DFT results

Task: estimate the PET-MAD-S 1.6+D3(BJ) (machine-learned potential) result for W2SnS4Se2 [Cm] (remark: without LO-TO splitting).
Answer: highest-frequency Γ mode without LO–TO splitting 412 cm-1